Calculated properties

gaseous CF3CF2CH3 (name: 1,1,1,2,2-pentafluoropropane) was studied in G0W0@ωB97X-D3(BJ)//ωB97X-D3(BJ) (remark: not checked against measurements), where its binding energy of occupied level 16 (counted from the highest, with levels of like energy grouped) equals 39.8 eV.